Computed values

Formula; Space group; System; Method; WF [eV]
LaCo3Ga4(112) slab; P4/mmm, No. 123; -; r2SCAN; 4.02
Rb2Na(10-11) slab; P6_3/mmc, No. 194; -; r2SCAN+rVV10; 2.21
Na2Ta5N8(32-1) slab; P2/c, No. 13; -; r2SCAN; 2.84
Ni5CuGe3(11-22) slab; P6_3/mcm, No. 193; ISPIN = 1; r2SCAN; 4.78
Pd2AuAl(110) slab; P4/mmm, No. 123; -; r2SCAN; 4.80
HfGe2; Pmmn; (110) surface; r2SCAN; 4.20
Nb6Tc7Al; R-3; (3-1-21) surface; r2SCAN; 4.04
Y2PdN(001) slab; Cmcm, No. 63; -; LDA; 3.23
Zr9C6As4(100) slab; C2/m, No. 12; -; r2SCAN; 4.22
InSb2Te4(0001) slab; R-3m, No. 166; -; r2SCAN+rVV10; 4.66
LaPt3Se4(211) slab; Pm-3n, No. 223; -; LDA; 4.82
MgAl2Ge2(0001) slab; P-3m1, No. 164; -; r2SCAN; 2.82
Ti4Re3Pd(001) slab; P4/mmm, No. 123; -; r2SCAN; 3.93
Gd2Hf3(100) slab; Cmcm, No. 63; -; r2SCAN; 2.81
LaPt4Hg(110) slab; F-43m, No. 216; -; r2SCAN; 4.30
HfTiW2C4; P-3m1; (01-13) surface; r2SCAN; 3.71
Ac3InN(110) slab; Pm-3m, No. 221; -; r2SCAN; 2.39
Ti2AgC; P-3m1; (0001) surface; r2SCAN; 3.49
WB3(11-20) slab; P-3m1, No. 164; -; r2SCAN; 4.83
VMo2Si6(103) slab; Immm, No. 71; -; r2SCAN; 4.39
SrAg3Au2(001) slab; P4/nmm, No. 129; -; r2SCAN+rVV10; 3.08
BaCuSi(10-13) slab; P6_3/mmc, No. 194; -; r2SCAN; 2.52
L10 CuAu(100) slab; -; -; r2SCAN; 4.66
NaTa3N4; P-3m1; (0001) surface; r2SCAN; 2.30
Cu7Ta2Nb3VO18(110) slab; C2/m, No. 12; -; r2SCAN; 4.33
NbPtAl; Cmcm; (010) surface; r2SCAN; 4.43
Ti5Ge4(121) slab; Pnma, No. 62; -; r2SCAN; 4.35
Ta4FeSiB2; I4/mcm; (001) surface; r2SCAN; 4.70
Ta2FeOsAl2(31-1) slab; C2/m, No. 12; -; r2SCAN; 4.52
Co2NbAl(11-22) slab; P6_3/mmc, No. 194; -; r2SCAN; 4.05
TiNiB3(010) slab; Cmcm, No. 63; -; r2SCAN; 5.01
Ac3AgS2; Cmcm; (111) surface; r2SCAN+rVV10; 2.44